First-principles data

When a neutral O vacancy (V_O) (site 1 of 3) in C1 O5 Sc5 in C2/m, no. 12 (33-atom cell) is calculated with r2SCAN meta-GGA, the mean radial shift ⟨Δr⟩ of the defect's first neighbours (negative if inward) is 0.085 Å and the maximum host-atom displacement is 0.125 Å.
When Ag replacing Na (Ag_Na) in Au3 Li1 Na2 in P6₃/mmc, no. 194 (1 in 12) is calculated with HSE06 hybrid DFT, the substitution energy is 0.5 eV.
We ran MS0 on MgCuAs in Pnma and found that its theoretical energy of the lowest unoccupied state relative to the highest occupied state is 0.107 eV.
When F16 Rb6 S2 Zr3 in P1, no. 1 (middle pair) is calculated with DFT (PBEsol), the shortest S···S pair distance d_min is 2.089 Å.
When a freestanding sheet of Mo1 S1 Se3 W1 in P2₁/m, no. 11 (2 layers) is calculated with HSE06 hybrid DFT, the theoretical bandgap energy is 1.7 eV.
We ran DFT-LDA on Ge replacing Ga (Ge_Ga) (site 1 of 3) in As1 Ga3 In4 P6 in R3m, no. 160 (1 in 9) (remark: doubtful: it includes the strain energy of another functional's geometry) and found that its substitution energy is 1.1 eV.
We ran vdW-DF2 on Al8P5BiAs2 in Pm (remark: doubtful: it includes the strain energy of another functional's geometry) and found that its formation enthalpy is -0.7 eV atom⁻¹.
When LaNiRhSn2 in P4/nmm is calculated with r²SCAN+rVV10, the formation enthalpy is -0.7 eV atom⁻¹.